{"formula": "Ga₃AuSr₂Ge₄", "sg": "P-4m2, No. 115", "xc": "r2SCAN", "plasma energy [eV]": 5.01, "√⟨v_F²⟩ [×10⁵ m/s]": 8.69, "ρ0λ product [×10⁻¹⁶ Ω m²]": 19.2, "ħω_p,min [eV]": 1.61, "maximum Drude plasma frequency [eV]": 6.02, "ρ0λ along the best axis [×10⁻¹⁶ Ω m²]": 13.6}